- SiO2 (amorphous, low density), one Ne atom, at the bottleneck of one simulation cell, centered 2.95 Å from the nearest atom of the unperturbed glass, shortest guest–host contact Ne···O 2.96 Å: r²SCAN+rVV10 (remark: not checked against measurements; the glass is a bond-switching model; the top is approximate, as no saddle converged) barrier to permeation (highest point of the easiest path through the glass, relative to the free gas) -0.08 eV, barrier to diffusion (highest point of the easiest path through the glass, relative to the lowest site) 0.05 eV, zero-point correction to the barrier to permeation 0.00 eV